DFT results

vitreous TeO<sub>2</sub>, reaction Te-O + HF → Te-F + H-O of one molecule with one Te-O bond, single typical site: bond length 1.91 Å, Te under attack with 3 O neighbors, departing O with 2 Te neighbors and a bond angle of 131° | rev-vdW-DF2 on r2SCAN+rVV10 geometries (remark: the same calculation in r2SCAN+rVV10 missed its lab check on reaction energies; a learned potential made the glass; the molecule splits at another bond first; the attacked bond doesn't fully break) | reaction energy relative to the gas-phase molecule and the pristine glass (negative = exothermic): -0.29 eV
TiSi (Pnma), Sb incorporated on the Ti sublattice | r2SCAN (remark: not checked against measurements) | defect formation energy of dissolved Sb, chemical potentials fixed by bulk Sb and bulk Ti: 5.39 eV